Computed values

[r²SCAN+rVV10] zinc-blende GaSb in F-43m, Ir atom occupying a Ga lattice site: Bader charge of the Ir atom in charge state +1 = -0.69 e, Bader charge of the Ir atom in charge state 0 = -0.75 e, Bader charge of the Ir atom in charge state -1 = -0.81 e